- the reaction SiN* → N* + Si* on Si-terminated TaSi2(10-12): optB88-vdW//rev-vdW-DF2 (remark: the same calculation in rev-vdW-DF2 missed its lab check) forward barrier E$_a$,fwd, referenced to the adsorbed reactant 0.98 eV
- wurtzite GaN with 41.7% In on the cation sublattice, stress-free, one quasi-random Ga28In20N48 cell: HSE06 (remark: not checked against measurements) thickness-mode electromechanical coupling coefficient kt² 2.7 %
- amorphous In-Zn oxide (In:Zn = 1:3), Zn atom (bonded to 5 O; to 4 O without the defect; 2.43 Å from the defect) at interstitial H (charge -1; as a hydroxyl; nearest metals Zn at 2.2 Å, Zn at 2.3 Å, Zn at 2.4 Å, Zn at 2.6 Å and In at 2.8 Å): HSE06 on r2SCAN geometries (remark: such values missed their lab check; a learned potential made the glass; it may ionize in a larger cell; metals trap two of the electrons, and in HSE06 such forms are almost never as stable as charge +1) zinc-67 quadrupolar coupling C_Q 14.9 MHz
- OH/4H-SiC(0001) (1 OH on every top-layer Si), Si atom (in C3H9Si; bonded to 3 C, and to O of the surface) of the adsorbed product of the step O-H* + SiMe3(NMe2) → O-SiMe3* + HNMe2, coverage 1.02 per nm²: r2SCAN ΔSCF on r2SCAN+rVV10 geometries (remark: its lab check passed, but had no case like this; an idealized termination; the product may have lower forms) Si 2p3/2 core ionization energy (relative to the vacuum level of the surface with no adsorbate, calibrated using one experimental peak) 105.75 eV, Si 2p3/2 chemical shift referenced to the substrate's own Si 2p3/2 line 0.42 eV, initial-state Si 2p3/2 chemical shift referenced to the substrate signal -0.73 eV, screening component of the substrate-referenced silicon 2p3/2 binding-energy shift 1.15 eV
- formation of SiHF$_2$SiCl$_3$ from SiHCl$_3$ and SiF$_2$ via gas-phase insertion: transition-state theory with Eckart tunneling on ωB97M-V//ωB97X-D3(BJ) (remark: this method missed its lab check on rates; may be far slower at low pressure) decadic logarithm of the reaction rate constant in cm³ per molecule per second at 100 °C in the high-pressure limit -32.9, decadic logarithm of the reaction rate constant in cm³ per molecule per second at 200 °C in the high-pressure limit -29.0, decadic logarithm of the reaction rate constant in cm³ per molecule per second at 300 °C in the high-pressure limit -26.4, decadic logarithm of the reaction rate constant in cm³ per molecule per second at 400 °C in the high-pressure limit -24.6
- reaction MoCp(CO)2(NO)* → Mo(CO)2(NO)* + (Cp)* on Mo(321) precovered with 1.8 (Cp) per nm², 1.67 nm² cell: harmonic transition-state theory on optB88-vdW//rev-vdW-DF2 (remark: the same calculation in rev-vdW-DF2 missed its lab check on clean surfaces' barriers; an adsorbed state may be short-lived; the barrier may be far too high, as the path may not begin at the reactant's lowest pose; may be too fast, as any rise to the separated fragments isn't counted) log₁₀ of the forward rate constant k$_f$ (s⁻¹) at 200 °C -3.9, log₁₀ of the forward rate constant k$_f$ (s⁻¹) at 300 °C -0.8, log₁₀ of the forward rate constant k$_f$ (s⁻¹) at 400 °C 1.3
- silicon-I, divacancy (V2), in its lowest form at each charge: r2SCAN (remark: the spin is unsure) lowest eigenvalue of the elastic dipole tensor in charge state -1, with the Fermi level at the VBM (positive for lattice expansion) -26.5 eV, median eigenvalue of P$_{ij}$ for q = -1 and E$_F$ = E$_v$ (positive = lattice expansion) -12.0 eV, maximum principal elastic dipole, charge -1, E$_F$ − E$_{VBM}$ = 0 (positive for expansion) -7.7 eV
- YOsB2 in Pnma, r2SCAN structure, axes b < a < c: PBEsol + Boltzmann transport with a constant mean free path (remark: the same calculation in r2SCAN missed its lab check) apparent Hall density at T = 295 K based on the magnitude of the average R$_H$ 5.80 ×10²² cm⁻³, Hall-effect mobility at 295 K per nm of carrier mean free path 0.355 cm²/(V s)
- the gas-phase ion-pair formation e⁻ + InMe2(NMe3) → InMe(NMe3)⁺ + CH3⁻ + e⁻: PBE0-D3(BJ)//ωB97X-D3(BJ) (remark: not checked against measurements) 0 K thermochemical threshold energy 7.65 eV
- amorphous HfO$_2$ surface with an OH density of 6.7 nm⁻², reaction O-H* + Hf(OtBu)4 → O-Hf(OtBu)3* + tBuOH (Hf(OtBu)4 = tetrakis(tert-butoxo)hafnium) at a full inhibitor layer of butanethiol (bound by BuSH + OH* → C4H9S* + H2O; 3.3 per nm²), 1.19 nm² cell: ωB97M-V//r2SCAN+rVV10 (remark: not checked against measurements; a surface atom is drawn up, over an unknown barrier; an unconfirmed saddle; crowded by its periodic images; one patch of a glass that a learned potential made) activation barrier relative to the adsorbed state 1.49 eV
- wurtzite AlN in P63mc, interstitial Ni, charge +2, 2 unpaired electrons: r2SCAN shortest Ni–N distance around Ni (×3) 2.05 Å, k$_{stretch}$(Ni–N) for the 3 nearest N atoms 5.7 eV/Å², shortest Ni–Al distance around Ni (×3) 2.21 Å, k$_{stretch}$(Ni–Al) for the 3 nearest Al atoms 10.2 eV/Å², distance from Ni to each of its 4th through 6th closest N neighbors 2.24 Å, bond-stretching force constant k between Ni and its 4th through 6th closest N atoms 0.7 eV/Å²
- clean surface of InGaZnO$_4$ in the amorphous phase, surface O atom (bonded to Zn and In, and to Si of the adsorbate; 0.9 Å below the adsorbate-free surface's top heavy atom) beside intact adsorbed SiH3(NiPr2), coverage 0.86 per nm²: HSE06 ΔSCF on r2SCAN+rVV10 geometries (remark: its lab check passed, but had no case like this; one small patch, and a learned potential made the glass; partly dissociated, with a bond stretched by over 18%; at best metastable, as a reacted form is lower; a bond of the surface opens) O 1s core ionization energy (relative to the vacuum level of the surface with no adsorbate, calibrated using one experimental peak) 537.14 eV, O 1s chemical shift referenced to the substrate's own O 1s line 1.09 eV